Calculated properties

crystal & case & functional & remark & transition-state destabilisation relative to the clean surface, both energies referenced to the gas (positive = less stable) [eV] \\
\hline
the reaction Rh(acac)(cod)* → Rh(acac)* + cod* on Rh(211) precovered with 11.2 B per nm² & 1.78 nm² cell, acac: acetylacetonate, cod: 1,5-cyclooctadiene & rev-vdW-DF2 & this method missed its lab check on clean surfaces' barriers; the barrier may be far too high, as the path may not begin at the reactant's lowest pose; the clean surface was searched harder than the layer; DFT didn't follow the whole path; it binds differently on the clean surface & 0.61 \\
the reaction Ir(MeCp)(cod)* → Ir(MeCp)* + cod* on Ir(111) precovered with 0.6 (MeCp) per nm² & 1.61 nm² cell, cod: 1,5-cyclooctadiene & rev-vdW-DF2 & this method missed its lab check on clean surfaces' barriers; DFT didn't follow the whole path; it binds differently on the clean surface; the clean surface's value is doubtful & 0.33 \\
HCOOH* → HCO* + OH* on (CH$_3$)$_3$CN-precovered Mo(110) (2.9 (CH$_3$)$_3$CN/nm²) & 1.75 nm² cell & optB88-vdW//rev-vdW-DF2 & the same calculation in rev-vdW-DF2 missed its lab check on clean surfaces' barriers; the clean surface's cell may differ in width & 0.48 \\